TiGeO₄ [Pmn2₁], (100) face, 7.3 Å film by DFT-PBEsol -> average nearest-neighbor distance ⟨dNN⟩ 1.812 Å, vertical distance between the film's topmost and bottommost nuclei 6.215 Å, shortest interatomic distance 1.761 Å
indium monotelluride [R3m], ultrathin sheet, 1 layer by PBE+D3(BJ) -> average nearest-neighbor distance ⟨dNN⟩ 2.825 Å, out-of-plane distance between the outermost atoms 5.598 Å, cell parameter a 4.315 Å
SnMgO₂ [P2₁/m], (010) face, 5.3 Å film by DFT-PBEsol -> average nearest-neighbor distance ⟨dNN⟩ 2.014 Å, vertical distance between the film's topmost and bottommost nuclei 3.628 Å, shortest interatomic distance 1.968 Å
rhodium metal, (110) face, 8.0 Å film by DFT-PBEsol -> average nearest-neighbor distance ⟨dNN⟩ 2.565 Å, vertical distance between the film's topmost and bottommost nuclei 6.433 Å, shortest interatomic distance 2.541 Å
In₂Hg, (100)-oriented film, about 9 Å thick, with Ag for the outermost Hg by DFT-PBEsol -> average nearest-neighbor distance ⟨dNN⟩ 2.965 Å, out-of-plane distance between the outermost atoms 6.862 Å, nearest-neighbour distance from a substitution site to the rest of the slab 2.789 Å
Ba2CuO3 [Immm], (100) surface, 7.6 Å film by DFT-PBEsol -> average nearest-neighbor distance ⟨dNN⟩ 2.121 Å, vertical distance between the film's topmost and bottommost nuclei 6.004 Å, shortest interatomic distance 1.908 Å
M'-type yttrium tantalate, (010) face, 16.3 Å film by DFT-PBEsol -> average nearest-neighbor distance ⟨dNN⟩ 1.964 Å, vertical distance between the film's topmost and bottommost nuclei 15.40 Å, shortest interatomic distance 1.844 Å
Ni₂Pd [P-3m1], (11-20) face, 4.0 Å film by DFT-PBE -> average nearest-neighbor distance ⟨dNN⟩ 2.415 Å, vertical distance between the film's topmost and bottommost nuclei 2.776 Å, shortest interatomic distance 2.271 Å